Hf4ZrS2Se8 [P3m1], neutral selenium vacancy (site 6 of 8), 45-atom cell; r²SCAN+D3(BJ); mean outward shift of the defect site's first shell of neighbours 0.319 Å; largest shift of a host atom 0.343 Å
IrNi14Ga [Amm2], neutral antisite iridium on the nickel sublattice (site 6 of 7), 48-atom cell; PBEsol; mean outward shift of the defect site's first shell of neighbours 0.033 Å; largest shift of a host atom 0.058 Å
Ga4Al2As3Sb3 [P3m1], neutral Al vacancy (next to 3 As and 1 Sb), 36-atom cell; r²SCAN; mean outward shift of the defect site's first shell of neighbours -0.137 Å; largest shift of a host atom 0.434 Å
Li2UN2 [P-3m1], neutral antisite lithium on the uranium sublattice, 30-atom cell; PBEsol; mean outward shift of the defect site's first shell of neighbours 0.150 Å; largest shift of a host atom 0.240 Å